Task: estimate the HSE06 result for a La–Si defect pair (La$_\text{Hf}$–Si$_\text{Hf}$) in ferroelectric orthorhombic HfO$_{2}$ (charge 0, spin 1/2, about C1 symmetry, nucleus: Hf with 7 O at 2.06 to 2.20 Å, 2.14 Å from the atom with the most spin) (remark: a lower, rearranged state exists; the electron may be partly the host's own; the isotropic part lacks core polarization).
Answer: ¹⁷⁷Hf Fermi contact hyperfine interaction -14.0 MHz and dipolar ¹⁷⁷Hf hyperfine coupling constant T (A∥ = a$_{iso}$ + 2T) -0.55 MHz

Task: estimate the HSE06 on r2SCAN geometries result for an O atom (bonded to 2 In and 1 Ga; 2.59 Å from the defect) at an O vacancy holding one H (charge +1; as H on metal; the missing O was bonded to 2 In and 1 Ga; nearest metals Ga at 1.9 Å, In at 2.1 Å, In at 2.4 Å, Ga at 3.0 Å and In at 3.1 Å) in amorphous oxide of In and Ga in the atomic ratio 2:1 (remark: such values missed their lab check; a learned potential made the glass).
Answer: ¹⁷O quadrupole coupling constant (C_Q) 3.09 MHz

Task: estimate the transition-state theory with Eckart tunneling on ωB97M-V//ωB97X-D3(BJ) result for the gas-phase abstraction Cu(hfac)(cod) + H → Cu(cyclo[CH2CH2CHCHCH2CHCHCH])(hfac) + H2 (cod: 1,5-cyclooctadiene, hfac: hexafluoroacetylacetonate) (remark: not checked against measurements).
Answer: log10(k$_{∞}$/cm³ molecule⁻¹ s⁻¹) at 100 °C -13.4, log10(k$_{∞}$/cm³ molecule⁻¹ s⁻¹) at 200 °C -12.9, log10(k$_{∞}$/cm³ molecule⁻¹ s⁻¹) at 300 °C -12.5 and log10(k$_{∞}$/cm³ molecule⁻¹ s⁻¹) at 400 °C -12.2

Task: estimate the r2SCAN+rVV10 result for a loss peak (mostly the Si-O stretch of O bonded to Ge and Si) in the infrared difference spectrum (after less before, reacting groups only, field normal to the surface, 20 cm-1 line width) of the step Ge-O-H* + Hf(NMe2)4 → Ge-O-Hf(NMe2)3* + HNMe2 (earlier: GeCl4 binds at O-H and loses Cl as HCl, then H2O replaces the grafted group's Cl with OH, releasing HCl (three times)) on α-cristobalite SiO$_{2}$(101) surface with 4.9 single silanol groups per nm² (A$_{cell}$ = 1.6 nm²) (remark: such values missed their lab check in r2SCAN+rVV10; the product may have lower forms).
Answer: harmonic wavenumber 1139 cm^-1

Task: estimate the HSE06 result for P_Si associated with H near the HfO$_{2}$/SiO$_{2}$/Si$_{0.75}$Ge$_{0.25}$(001) interface, Si$_{0.75}$Ge$_{0.25}$ strained to Si (7.3 Å beneath interface 1 in Si$_{0.75}$Ge$_{0.25}$, upper (001) Si$_{0.75}$Ge$_{0.25}$–SiO$_{2}$ interface) (remark: one site in one model; one charge is only metastable; the passivant doesn't stay bonded at the defect; its depth differs with its charge; this method missed its lab check).
Answer: E$_{t}$ − E$_{v}$ (+1/0), Si$_{0.75}$Ge$_{0.25}$ -0.09 eV

Task: estimate the ωB97M-V/C-PCM//B3LYP-D4 result for SiGe oxide etching by aqueous HF plus H$_{3}$O⁺ (cluster Ge(OH)F$_{2}$-OSiH$_{3}$, Ge-O bond broken) (microsolvated by 3 additional H2O, c(preassociated etchant) = 1 mol/L, associative path) (remark: this method missed its lab check).
Answer: activation free energy at 25 °C (largest rise from the reactants or any earlier minimum) 36.7 kJ/mol and lg(k/s⁻¹) per bond from Eyring theory at 25 °C and c(preassociated etchant) = 1 mol/L 6.4

Task: estimate the RPBE result for a single Hf adatom at a square-microfacet (A-type) step on the Ru(0001) surface.
Answer: adsorption energy difference between the foot of the step and the terrace (step minus terrace, negative if the step is favored) -1.097 eV

Task: estimate the r²SCAN result for a Ga atom (bonded to 4 O; 3.04 Å from the defect) at an O vacancy with one H 3.2 Å away (charge -1; as H on metal; the missing O was bonded to 3 In and 1 Ga; the metals nearest to the vacant site are Zn at 1.4 Å, In at 1.8 Å, In at 2.3 Å, Ga at 3.0 Å and Ga at 3.5 Å) in amorphous InGaZnO4 of low density (5.53 g/cm³) (remark: such values missed their lab check; a learned potential made the glass; metals trap two of the electrons, and in HSE06 such forms are almost never as stable as charge +1; includes a lasting rearrangement of the glass).
Answer: nuclear quadrupole coupling constant C_Q of ⁷¹Ga -7.1 MHz and asymmetry η$_{Q}$ of the quadrupole coupling tensor 0.52

Q: What does RPBE give for diffusion of the pair of substitutional Sb and a vacancy on Si sites along the Σ11 (113)[1-10] symmetric tilt grain boundary in fluorite CoSi2 (remark: not checked against measurements; a lower path may exist)?
A: The ΔE$_{m}$ ([1$\bar{1}$0]) is 2.34 eV, the ΔE$_{m}$ ([33$\bar{2}$]) is 2.48 eV, the minimum migration barrier over directions, relative to the bulk value is 0.80 eV and the migration barrier in the easiest direction minus the bulk's, plus the segregation energy is -1.39 eV.

Q: What does RPBE//rev-vdW-DF2 give for the reaction Ta((CH3)3CN)(N(CH3)2)N* → Ta((CH3)3CN)N* + N(CH3)2* on N-terminated ε-TaN(10-11) (remark: this method puts whole depositions too far uphill)?
A: The reaction energy for separately adsorbed reactants and products is 0.00 eV.

Task: estimate the HSE06+rVV10 on r2SCAN+rVV10 geometries result for one Zr atom on free-standing monolayer h-BN with a 21.8° tilt boundary of pentagons and heptagons, with N-N bonds (remark: the same calculation in r2SCAN+rVV10 missed its lab check; the highest hop lies on one face, not in the crossing).
Answer: relative energy of the permeation transition state (reference: isolated atom) -0.45 eV and energy relative to an adatom on the pristine sheet at the transition state for passing through 0.66 eV

Q: What does r2SCAN+rVV10 give for zinc blende GaN with Be on 12.5% of the cation sites and Sn on 12.5% of the cation sites (stress-free, one quasi-random Ga36Be6Sn6N48 cell)?
A: The CN_eff(N) is 3.9 and the mean bond length at N sites is 1.937 Å.